Compound & Space group & System & Functional & Remark & Result \\
\hline
MnAl3 & I4/mmm & Zn substituting for Al (site 1 of 2), 1 in 27 & PET-OMat-S (machine-learned potential) & - & energy of substitution 0.1 eV \\
orthorhombic TiCo & Pnma & - & PBEsol & - & near-Fermi-level density of states (DOS, window half-width ≈ 0.2 eV) 0.850 states/eV per atom \\
tetragonal Ti$_4$Nb$_3$ & I4/mmm & (110) slab, 4.6 Å slab & r2SCAN+D3(BJ) & - & surface energy per unit area 2.4 J/m2 \\
hexagonal MgYCu & P-62m & - & r2SCAN & - & C33 77.10 GPa; C44 36.44 GPa; VRH Poisson's ratio 0.339; polycrystalline longitudinal sound velocity 4.519 km/s; polycrystalline shear wave velocity 2.229 km/s; θ$_D$ from the mean sound velocity 268.7 K \\
CdF2 & P42/mnm & Zn substituting for Cd, 1 in 8 & HSE06 & doubtful: it includes the strain energy of another functional's geometry & energy of substitution -0.4 eV \\
zinc-blende MnN & F-43m & - & PBEsol & - & lattice parameter a 4.206 Å \\
monoclinic MgB$_7$ & C2/m & $\mathrm{Lu_{Mg}}$ (2-fold site), 1-in-8 replacement & HSE06 & - & energy of substitution -1.1 eV \\
hexagonal Lu$_3$Au$_5$ & P-62m & - & PET-OMAD-S (machine-learned potential) & - & C44 48.31 GPa; largest normal-mode wavenumber at the simulation cell's Brillouin-zone center 133.3 1/cm; VRH Poisson's ratio 0.324; polycrystalline longitudinal sound velocity 3.189 km/s; polycrystalline shear wave velocity 1.627 km/s; θ$_D$ from the mean sound velocity 197.9 K \\
Pd6Ag5Bi & Cmmm & (010) surface, 6.2 Å film & r2SCAN & doubtful & near-Fermi-level density of states (DOS, window half-width ≈ 0.2 eV) 0.268 states/eV per atom \\
SrNi4Cu8 & I4/mmm & - & r2SCAN+rVV10 & - & ΔE$_f$ 0.0 eV per atom \\
tetragonal TiCo$_2$Pt & P4$_2$/mmc & $\mathrm{V_{Co}}^{0}$ (site 2 of 2), 32-atom host supercell, chemical potentials taken from the elemental phases & r2SCAN & doubtful & E$_f$ 1.7 eV \\
Ca3Co4Ga2 & C2/m & - & r2SCAN & - & near-Fermi-level density of states (DOS, window half-width ≈ 0.2 eV) 0.416 states/eV per atom; spin polarization near E$_F$ -1.20 %; highest spin moment of any atom 1.506 μB \\
rhombohedral CaRuGa$_2$ & R-3m & - & GAM & - & near-Fermi-level density of states (DOS, window half-width ≈ 0.4 eV) 0.541 states/eV per atom \\
rhombohedral TiNb$_3$CN$_3$ & R3m & - & HSE06 & - & calculated energy gap 0.0 eV \\
LaC8 & P6/mmm & - & PET-OMAD-S (machine-learned potential) & - & C11 656.0 GPa; C12 109.1 GPa; C13 40.22 GPa; C33 116.1 GPa; C44 -16.02 GPa \\
orthorhombic Ti$_5$Ni$_6$Al & Immm & (001) slab, 6.0 Å slab & r2SCAN & - & near-Fermi-level density of states (DOS, window half-width ≈ 0.2 eV) 0.775 states/eV per atom \\
tetragonal Lu$_2$MoO$_6$ & I-42m & (101) slab, 11.6 Å slab & PBEsol & - & calculated lowest direct bandgap 3.150 eV \\
orthorhombic BeCd$_2$HgTe$_4$ & Pmm2 & $\mathrm{V_{Te}}^{0}$ (next to 1 Be), calculated in a cell of 32 atoms & r2SCAN & - & maximum atomic displacement in the host lattice 2.830 Å \\
tetragonal CdSiP$_2$ & I-42d & $\mathrm{Mn_{Cd}}$, 1-in-10 replacement & PBEsol & - & total spin moment per cell 5 μB; highest spin moment of any atom 3.914 μB \\
hexagonal PuCl$_3$ & P6$_3$/m & (0001) slab, 8.3 Å slab & PBEsol+U+SOC & - & highest spin moment of any atom 4.762 μB; maximum absolute local orbital moment 3.659 μB \\
tetragonal MgMnCu$_2$S$_4$ & I-42m & (100) slab, 8.0 Å slab & r2SCAN & - & VBM depth below vacuum 5.0 eV \\
triclinic Ti$_4$FeCoIn$_2$ & P-1 & - & HSE06 & - & near-Fermi-level density of states (DOS, window half-width ≈ 0.4 eV) 0.561 states/eV per atom \\
rhombohedral Ca$_4$RhAg$_3$ & R-3m & - & HSEsol & - & calculated energy gap 0.0 eV \\
Hf4ZrC5 & I4/m & (110) surface, 15.5 Å film & r2SCAN+SOC & - & near-Fermi-level density of states (DOS, window half-width ≈ 0.2 eV) 0.116 states/eV per atom \\
AgCu2 & P3112 & - & PBEsol & without LO-TO splitting & ω$_{max}$(Γ) 213 1/cm \\
hexagonal LuAgSn & P6$_3$mc & (10-10) slab, 8.0 Å slab & HISS & - & work function φ 4.5 eV \\
rhombohedral RhCo$_5$Ni & R3m & - & PBEsol & - & V/N 11 Å³/atom \\
orthorhombic Co$_6$Pd$_2$FeNi & Amm2 & - & MACE-MPA-0 (machine-learned potential) & - & ΔE$_f$ 0.0 eV per atom \\
Ta2NbMoTe8 & Imm2 & - & r2SCAN & - & near-Fermi-level density of states (DOS, window half-width ≈ 0.4 eV) 0.612 states/eV per atom \\
Zr3S5Se & P1 & Br substituting for Se, 1 in 4 & MACE-MPA-0+D3(BJ) (machine-learned potential) & - & energy of substitution -1.0 eV \\
orthorhombic BaCu$_2$S$_2$ & - & (001) slab, 10.2 Å slab & LDA & - & VBM depth below vacuum 2.7 eV \\
orthorhombic Ca$_3$Sn$_5$ & Cmcm & - & SevenNet-0 (machine-learned potential) & - & modulus of rigidity (Hill average) 5.28 GPa; VRH-averaged elastic modulus E 15.03 GPa; largest normal-mode wavenumber at the simulation cell's Brillouin-zone center 133.4 1/cm; VRH Poisson's ratio 0.422; polycrystalline longitudinal sound velocity 2.750 km/s; polycrystalline shear wave velocity 1.008 km/s \\